Computed values

α-Al2O3 (R-3c), Cr on Al's site, charge -2, spin 5/2, about C3 symmetry, nucleus: Al with 6 O at 1.83 to 1.99 Å, 3.24 Å from the atom with the most spin, mean of 3 alike by DD-PBE0 on HSE06 geometries => quadrupole coupling eQVzz/h of ²⁷Al -7.48 MHz, net spin on the atom (in its Voronoi cell) 0.003 electrons
wurtzite aluminum nitride (P63mc), Ti_{Al}-Mg_{Al} complex, charge -1, spin 1/2, about Cs symmetry, nucleus: Al with 4 N at 1.84 to 1.90 Å, 3.12 Å from the atom with the most spin, mean of 2 alike by HSE06 => quadrupole coupling eQVzz/h of ²⁷Al 3.10 MHz, field-gradient asymmetry η 0.84, net spin on the atom (in its Voronoi cell) 0.002 electrons, net s spin on the atom (in its PAW sphere) 0.001 electrons, net p spin on the atom (in its PAW sphere) 0.001 electrons